Within r2SCAN+rVV10, H-saturated Ge(110) (one H bonded to each top Ge atom) after 4.4 HCl per nm² have been adsorbed (surface area of 1.36 nm² per cell) (remark: a rebuilt layer, which a real surface needn't reach) is found to have a number of broken back bonds in the cell of 6.
Within PBEsol on r2SCAN geometries, substitutional V solute on the Hf site at the (0001) deformation fault (I2) in hafnium (P6₃/mmc) (remark: not checked against measurements; this method finds another magnetic state) is found to have a segregation energy (on the site nearest the fault plane, negative if bound) of -0.069 eV and a segregation energy (on the lowest site near the fault, negative if bound) of -0.093 eV.
a single Ga adatom on Al(111) was studied in GGA-PBEsol (remark: the same calculation in r2SCAN+rVV10 missed its lab check on barriers), where its hopping diffusion barrier in the easiest direction equals 0.047 eV.
Fe on Ga's site next to In on Ga's site in wurtzite GaN (P63mc) (charge +1, spin 2, about Cs symmetry, nucleus: Ga with 4 N at 1.94 to 1.98 Å, 3.17 Å from the atom with the most spin, mean of 2 alike) was studied in HSE, where its quadrupole coupling eQVzz/h of ⁶⁹Ga equals 11.1 MHz, its field-gradient asymmetry η equals 0.25, its net spin on the atom (in its Voronoi cell) equals 0.009 electrons, its net s spin on the atom (in its PAW sphere) equals 0.003 electrons, its net p spin on the atom (in its PAW sphere) equals 0.005 electrons and its net d spin on the atom (in its PAW sphere) equals 0.001 electrons.
the aqueous reaction Ti(OH)₃-OSi(OH)₃ + H₃PO₄ (Ti–O cleavage, Ti silicate cluster model) (pathway other than the lowest located, new ligand first coordinates at the metal center, 3 additional waters treated explicitly, 1 molar etchant) was studied in PBE0-D3(BJ)/SMD//B3LYP-D4 (remark: this method missed its lab check; the metal has fewer neighbors than in many solids, so may react far more easily than its film; the metal may hold too few waters; ωB97M-V's barriers on metals are below measured ones; forms with a further bridge, which can be much lower, were left out), where its Gibbs energy barrier at 25 °C (largest rise from the reactants or any minimum reached first) equals 46.0 kJ/mol.
an additional sodium atom in the amorphous Ru₄₆W₂₈N₂₆ matrix (seeded in the largest open-volume sites and relaxed, site-averaged) was studied in RPBE on r2SCAN geometries (remark: not checked against measurements; a learned potential made the glass; the glass settled further at some sites), where its solution energy (against bulk Na) equals 0.82 eV.
Within optB88-vdW//rev-vdW-DF2, the dissociation step CoH(PF₃)₄(ad) → CoH(PF₃)₃(ad) + PF₃(ad) on Co/Si-terminated CoSi(100) precovered with 14.1 × 10¹⁴ Si atoms/cm² (in-plane cell area 1.56 nm²) (remark: the same calculation in rev-vdW-DF2 missed its lab check on clean surfaces' barriers; the clean surface's value is doubtful) is found to have an energy of the transition state less that on the clean surface, both relative to the gas of 0.84 eV.
the reaction Al(N(CH3)2)2(Me-amd)* → Al(N(CH3)2)(Me-amd)* + N(CH3)2* on Al-terminated Ni2Al3(10-11) (Me-amd: N,N'-dimethylacetamidinate) was studied in harmonic transition-state theory on r2SCAN+rVV10//rev-vdW-DF2 (remark: the same calculation in rev-vdW-DF2 missed its lab check on barriers; the barrier may be far too high, as the path may not begin at the reactant's lowest pose), where its log10 of the forward rate constant in s⁻¹ (200 °C) equals 5.3, its log10 of the forward rate constant in s⁻¹ (300 °C) equals 7.1, its log10 of the forward rate constant in s⁻¹ (400 °C) equals 8.3, its log10 of the backward rate constant in s⁻¹ (300 °C, per site at unit coverages) equals 3.2 and its log10 of the reaction probability per collision from the gas (300 °C) equals 0.0.
Within ωB97X-D3(BJ), gaseous TiCl4(AsH3)⁻ (doublet, in loosely held pieces, anion of: (arsine)tetrachlorotitanium) is found to have a Hirshfeld charge on the Ti atom of 0.26 e, a least positive Hirshfeld charge on one Cl atom of -0.30 e, a most positive Hirshfeld charge on one Cl atom of -0.28 e, a Hirshfeld spin population on the Ti atom of 0.89 and a Hirshfeld spin population on each Cl atom of 0.03.
the reaction Ta((CH3)3CN)(HN(CH3)2)(NH2)* → Ta((CH3)3CN)(NH2)* + HN(CH3)2* on N-terminated ε-TaN(10-11) was studied in harmonic transition-state theory on RPBE//rev-vdW-DF2 (remark: the saddle is mainly another motion than the bond's breaking), where its log10 of the forward rate constant in s⁻¹ (200 °C) equals 1.8, its log10 of the forward rate constant in s⁻¹ (300 °C) equals 4.0, its log10 of the forward rate constant in s⁻¹ (400 °C) equals 5.5 and its log10 of the backward rate constant in s⁻¹ (300 °C, per site at unit coverages) equals -2.2.
SiH₃N(CH₃)₂(ads) on Si-terminated t-MoSi₂(112) (Mo precoverage = 19.4 nm⁻²) (in-plane cell area 1.24 nm²) was studied in optB88-vdW//rev-vdW-DF2 (remark: the same calculation in rev-vdW-DF2 missed its lab check on clean surfaces; the surface itself rearranges; the layer rearranges into a lower form than its reference; an adsorbed state may be short-lived; it may split as it lands), where its adsorption energy (negative if bound) equals -3.64 eV.
Within r2SCAN ΔSCF on HSE06 geometries, an O atom (bonded to 1 Si at 1.60 Å and 1 Hf at 1.97 Å with an angle of 136°; 2.5 Å from the defect's centre; 0.8 Å into the amorphous SiO2 from the interface) at interstitial H (charge -1; 1.5 Å into the amorphous SiO2 from the interface) in a stack of monoclinic HfO₂(001) film on an amorphous SiO₂ substrate (remark: atoms' shifts narrowly missed their lab check; one small model of the interface; atoms move off their sites; includes this model's interface dipole) is found to have a core-level O 1s binding-energy shift (relative to the mean line inside the monoclinic HfO2 without the defect) of -0.49 eV.